Calculated properties

carborundum (SiC) (space group P6₃mc), He interstitial at a threading edge dislocation, 4H polytype, Burgers vector 1/3⟨11-20⟩, line along [0001], glide plane (1-100), lowest core structure found, one defect per 10.1 Å of line | DFT-r2SCAN | nearest-neighbour distance of He in the bulk, charge state 0 2.01 Å | Löwdin atomic charge on He in the bulk (q = 0) 0.11 e | defect-induced volume change upon relaxation in the bulk, charge 0 3.5 Å^3
CH₃CH₂I* dissociation to CH₃CHI* + H* at the (111) surface of nickel | rev-vdW-DF2 (remark: this method missed its lab check; the path may rise further; only an estimate, as no saddle converged; a reactant or product has no intact minimum; further bonds break past the saddle) | E_a from the adsorbed reactant 0.29 eV | apparent activation energy relative to the gas-phase reactant -0.81 eV
CoSi₂(111) without adsorbates, its outer trilayer consisting of one Co plane between two Si planes, Ti atom (bonded to 4 O, and to Co of the surface) of intact adsorbed Ti(OMe)4, coverage 0.91 per nm² | PBEsol ΔSCF on r²SCAN+rVV10 geometries (remark: not checked against measurements; less sure for a transition metal in a compound) | core-level Ti 2p3/2 binding-energy shift (relative to Ti bonded to 4 O in gaseous Ti(OMe)4, after adding the adsorbate-free surface's work function) -1.35 eV
niobium trialuminide (NbAl₃) (space group I4/mmm), calcium-on-aluminum substitution, the lowest of the inequivalent sites, rich limits set by the pure elements or spontaneous vacancies, ignoring other compounds | optB86b-vdW on r²SCAN geometries (remark: not checked against measurements) | solution energy of Ca under Nb-rich conditions, relative to bulk Ca 1.64 eV | solution energy of Ca under Al-rich conditions, relative to bulk Ca 2.20 eV
amorphous In-Ga-Zn-O (In:Ga:Zn = 4:1:1), In atom (bonded to 5 O at 2.04 to 2.54 Å), defect-free, quenched sample 7 | HSE06 on r²SCAN geometries (remark: such values missed their lab check, which had only other elements; a learned potential made the glass) | ¹¹⁵In nuclear quadrupole coupling constant (C_Q) 182 MHz
amorphous phase of HfO₂, reaction Hf-O + H2S → Hf-SH + H-O of one molecule with one Hf-O bond, at one 2.12 Å bond picked for a low transition state, with the attacked Hf bonded to 7 O, and the leaving O to 3 Hf at angles of 103° and 141° to the bond | r²SCAN+rVV10 (remark: this method missed its lab check on reaction energies; a learned potential made the glass; other bonds change too; the search is unsure in glasses with a metal; the attacked bond doesn't fully break) | reaction energy ΔE referenced to the isolated molecule and the bare glass, negative if favorable 0.60 eV
intragranular diffusion of Ru in bulk Mo | RPBE (remark: the same calculation in r2SCAN missed its lab check) | energy of substitutional Ru above the most favourable Ru configuration there 0.00 eV | relative energy of the substitutional Ru–vacancy pair on Mo sites, referenced to the most stable Ru state there 2.41 eV
trinickel silicide (Ni₃Si) (space group Pm3̄m), titanium interstitial migration | DFT-r2SCAN | Bader charge on Ti at the saddle point 1.29 e | transition-state titanium magnetic moment 0 μB | relaxation volume ΔV_rel at the transition state 26.8 Å^3 | shortest Ti–Ni separation in the transition-state geometry 2.04 Å | shortest Ti–Si separation in the transition-state geometry 2.33 Å
decomposition of SiHCH₃* into SiCH₃* and H* over Ni/Si-terminated NiSi(010) (lattice constants ordered b < a < c) | RPBE//rev-vdW-DF2 (remark: not checked against measurements) | reaction energy at infinite separation of the adsorbed species -0.17 eV
monoclinic gallium sesquioxide, carbon-on-oxygen substitution, charge -1, spin 1/2, on the O site with 3 Ga at a mean 1.87 Å, about Cs symmetry, nucleus: Ga with 1 C at 1.90 Å and 5 O at 1.97 to 2.24 Å, 1.9 Å from the atom with the most spin | DFT-HSE06 (remark: the isotropic part lacks core polarization) | A_iso(⁶⁹Ga) -220 MHz | ⁶⁹Ga anisotropic hyperfine parameter b (A∥ = a + 2b) 6.52 MHz
Si₄O₅N₂/Si(001), Si atom (bonded to 1 P at 2.26 Å and 3 Si at 2.36 to 2.39 Å; bonded to the added P; 2.1 Å into the Si from the interface) at a Si dangling bond (backed by three Si, a centre of the Pb family) with P in place of the Si (charge 0; 0.9 Å into the Si from the interface) in a stack | PBEsol ΔSCF on HSE06 geometries (remark: atoms' shifts narrowly missed their lab check; one small model of the interface; the frozen core made Si's shifts 12% too large in test molecules) | Si 2p core-level binding-energy shift ΔE_B from the average peak position inside the pristine silicon 0.34 eV | initial-state contribution to the Si 2p core-level shift relative to the mean line position inside the defect-free Si 0.25 eV | final-state contribution to the Si 2p core-level shift relative to the mean line inside defect-free Si 0.09 eV
gas-phase oxidative-addition pathway from CoH(PF₃)₃ + SiH₂Cl₂ to CoH(SiH₂Cl)Cl(PF₃)₃ | ωB97X-D3(BJ) | activation entropy at 298 K and 1 bar relative to the separated reactants on the singlet surface -200.7 J/(mol K) | ΔZPVE from the separated reactants to the singlet TS 5.7 kJ/mol
elemental tantalum (Ta) (space group P4₂/mnm), vacancy-trapped sulfur, the lowest of the inequivalent Ta sites, S next to 8 Ta | DFT-r2SCAN (remark: not checked against measurements; includes the vacancy's move to another kind of site) | vacancy trapping energy of interstitial sulfur neglecting zero-point energy (positive when trapping is favorable) 3.17 eV | binding energy E_b between the vacancy and the S interstitial (zero-point vibrations included, positive if binding is favourable) 3.20 eV
β-phase Si₃N₄(0001) at coverages of 6.0 NH₂ nm⁻² and 6.0 NH nm⁻², reaction N-Zr(C5H5)(NMe2)2* + N2H4 → N-Zr(C5H5)(NMe2)(NHNH2)* + HNMe2 (co-reactant's ligand exchange; following N-H* + ZrCp(NMe2)3 → N-Zr(C5H5)(NMe2)2* + HNMe2; the grafted Zr is bonded to one NH of the surface), 1.50 nm² cell | rev-vdW-DF2//r²SCAN+rVV10 (remark: r2SCAN+rVV10 missed its lab check on barriers) | E(TS) − E(adsorbed reactants) 0.81 eV | transition-state energy relative to the separated reactants 0.34 eV | reverse barrier from the adsorbed products 0.40 eV | overall kinetic barrier (largest E_later − E_earlier over all pairs of states, counting desorption) 0.81 eV
the reaction TiBr4* + H* → TiBr3* + HBr* on Al-terminated Al3Ti(110) precovered with 17.1 H per nm², 1.4 nm² cell | r²SCAN+rVV10//rev-vdW-DF2 (remark: the same calculation in rev-vdW-DF2 missed its lab check on clean surfaces' barriers; the barrier may be too high, as the path starts above the reactants' lowest state; the layer rearranges into a higher form than its reference, and a lower one may exist; the search may have missed a lower arrangement of the layer; it binds differently on the clean surface; the clean surface's value is doubtful) | transition-state energy relative to that on the clean surface, both referenced to the gas phase 2.15 eV
pristine Si(001)(2×1), band of the O-H stretch of OH bonded to Ge (one mode per cell) at the reacting site after the step H2O(g) → OH* + H* (at neighbouring atoms of two dimers in one row (bare Ge and bare Ge)), 2.4 nm² cell | DFT-PBEsol (remark: the product may have lower forms) | band position (harmonic approximation) 3674 cm-1
amorphous In-Ga-Zn-O (In:Ga:Zn = 1:3:6), O atom (bonded to 2 Ga and 1 Zn at 1.83 to 2.07 Å), defect-free, quenched sample 6 | HSE06 on r²SCAN geometries (remark: such values missed their lab check; a learned potential made the glass) | C_Q(¹⁷O) 6.04 MHz
P21/c HfO₂ with 12.5% of the cations replaced by Sc, charge-balanced by O vacancies at 3.12% site concentration, clamped to the polar phase's (001) plane at 0% biaxial strain, in its own lowest orientation, one quasi-random Hf28Sc4O62 cell | r²SCAN+rVV10 (remark: not checked against measurements) | pseudocubic short-axis length 5.030 Å | intermediate pseudocubic lattice parameter 5.204 Å | largest of the three pseudocubic cell lengths 5.262 Å
amorphous oxide of Ga and Zn in the atomic ratio 1:1, O atom (bonded to 1 Ga and 2 Zn at 1.84 to 1.94 Å), defect-free, quenched sample 8 | HSE06 on r²SCAN geometries (remark: such values missed their lab check; a learned potential made the glass) | C_Q(¹⁷O) 4.25 MHz
ceria (CeO2) (space group Fm-3m), interstitial Co | DFT-HSE06 (remark: a lower state may be missing; a further charge may be stable; this method missed its lab check) | maximum stable charge state, q_max 4 e | lower limit of the stable charge states 0.00 e
cubic boron monoarsenide, nickel-on-boron substitution, net spin 3 μB at charge 0 and 2 μB at charge -1 | DD-r²SCAN (remark: the carrier changes its orbital on the way; from an extrapolated curve; such barriers missed their lab check, and real ones can be far lower) | classical electron trapping barrier from configuration-coordinate potential energy curves, defect charge 0 before capture 1.77 eV | classical barrier for hole capture at charge state -1 (configuration-coordinate diagram) 0.60 eV
polar Pca2₁ ZrO₂ containing Ga on 12.5% of cation sites together with compensating O-site vacancies on 3.12% of O sites, (111) film at +2% biaxial strain, one quasi-random Zr28Ga4O62 cell | r²SCAN+rVV10 (remark: the polar phase is strongly distorted) | mean anion polar displacement (fluorite reference) 0.139 Å
O vacancy in the vicinity of the a-SiO₂/a-HfO₂ interface (model no. 2), 2.6 Å into the amorphous HfO2 from interface 1, total charge 0, reaction: the O vacancy + H2 → 2 H on its cations | HISS + transition-state theory with a kT/h prefactor (remark: one path at one site in one model; not checked against measurements) | log10 of the ZPE-corrected forward rate constant in s⁻¹ at 125 °C 5.3 | log10 of the ZPE-corrected forward rate constant in s⁻¹ at 400 °C 8.7
InGaZnO₄ quenched into the amorphous state at 3 K ps⁻¹, O atom (bonded to 1 In, 1 Ga and 1 Zn; 2.44 Å from the defect) at an O vacancy holding one H (charge -1; as H on metal; the missing O was bonded to 1 In, 1 Ga and 2 Zn; nearest metals Zn at 1.3 Å, Ga at 1.9 Å, Zn at 1.9 Å, In at 2.6 Å and Ga at 3.2 Å) | HSE06 on r²SCAN geometries (remark: such values missed their lab check; a learned potential made the glass; it may ionize in a larger cell; metals trap two of the electrons, and in HSE06 such forms are almost never as stable as charge +1) | C_Q(¹⁷O) 4.38 MHz
amorphous In-Ga oxide (In:Ga = 2:1), O atom (bonded to 4 In; 3.89 Å from the defect) at interstitial H (charge +1; as a hydroxyl; nearest metals In at 2.6 Å, In at 2.6 Å, In at 2.8 Å, Ga at 2.8 Å and Ga at 3.0 Å) | LAK on r²SCAN geometries (remark: such values missed their lab check; a learned potential made the glass) | C_Q(¹⁷O) 1.89 MHz
clean Ir(111) single-crystal surface, ordered monolayer of the amine C8H19N (R-NH2 → RNH2*, R = octyl) | rev-vdW-DF2 (remark: not checked against measurements; a thicker slab probably binds a little more strongly; a small difference, which magnifies errors) | differential reaction energy per molecule from 3.93 to 4.49 molecules/nm² (negative = favorable) -0.5 eV | differential reaction energy per molecule from 4.49 to 5.24 molecules/nm² (negative = favorable) -1.2 eV
amorphous oxide of In and Zn in the atomic ratio 5:1, O atom (bonded to 2 In and 2 Zn; 3.76 Å from the defect) at an O vacancy holding two H (charge +2; as one H on metal and a hydroxyl; the missing O was bonded to 3 In; nearest metals In at 2.0 Å, In at 2.1 Å, In at 2.3 Å, Zn at 3.4 Å and In at 3.6 Å) | LAK on r²SCAN geometries (remark: such values missed their lab check; a learned potential made the glass) | C_Q(¹⁷O) 1.26 MHz
bare Ru(0001), C atom (in C14H18Ru; bonded to 2 H and 2 C; one of 2 alike) of reacted Ru(EtCp)2 (rearranged), coverage 0.99 per nm² | RPBE ΔSCF on r²SCAN+rVV10 geometries (remark: not checked against measurements; other products may be lower; the hole is probably overscreened in this small cell; a charge-transfer final state, so the main line may lie higher) | core-level C 1s binding-energy shift (relative to C bonded to 2 H and 2 C in gaseous Ru(EtCp)2, after adding the adsorbate-free surface's work function) 0.15 eV
ScF₃(100) (5-fold-coordinated site), ligand transfer F* + Sn(acac)2 → acac* + SnF(acac), which hands acac to a top Sc atom (originally bonded to 5 F), 1.62 nm² cell | rev-vdW-DF2//r²SCAN+rVV10 (remark: r2SCAN+rVV10 missed its lab check on barriers; a higher saddle may lie on the way; a lower path may exist; the product has a lower form; the saddle covers only a later part of the step) | overall barrier height with desorption, max(E_j − E_i) for state j after state i 1.84 eV
gaseous MoF4Cl, name: chlorotetrafluoromolybdenum | G0W0@ωB97X-D3(BJ)//ωB97X-D3(BJ) (remark: not checked against measurements) | BE of occupied level 7 (levels counted from the highest, degeneracies grouped) 14.9 eV | BE of occupied level 8 (levels counted from the highest, degeneracies grouped) 15.0 eV | BE of occupied level 9 (levels counted from the highest, degeneracies grouped) 15.0 eV | BE of occupied level 10 (levels counted from the highest, degeneracies grouped) 15.5 eV | BE of occupied level 11 (levels counted from the highest, degeneracies grouped) 16.0 eV | BE of occupied level 12 (levels counted from the highest, degeneracies grouped) 16.7 eV
α-cristobalite SiO2(101) with 4.9 single silanols per nm², reaction Zn-O-H* + AlMe3 → Zn-O-AlMe2* + CH4 (next cycle's ligand exchange; following O-H* + ZnMe2 → O-ZnMe* + CH4 and then O-ZnMe* + H2O → O-Zn(OH)* + CH4; the grafted Zn is bonded to one O and one OH of the surface), 1.63 nm² cell | HSE06-D3(BJ)//r²SCAN+rVV10 (remark: r2SCAN+rVV10 missed its lab check on barriers) | E(TS) − E(adsorbed reactants) 1.15 eV | transition-state energy relative to the separated reactants -0.66 eV | reverse barrier from the adsorbed products 1.33 eV
titanium disilicide (TiSi₂) (space group Fddd), free-standing (111) slab, 0.87 nm thick,, with a the shortest axis and c the longest, 14 atomic layers, both faces Si-terminated and cut 0.28 Å above the next Si layer, with 4.4 O atoms/nm² adsorbed in an ordered layer on the top face, 300 K, current along [10-1] | RPBE on rescaled r²SCAN geometries (remark: not checked against measurements; partly reconstructed from the ideal cut; for the clean film: partly reconstructed from the ideal cut) | G_bal/G_bal,clean along the same crystal direction 0.876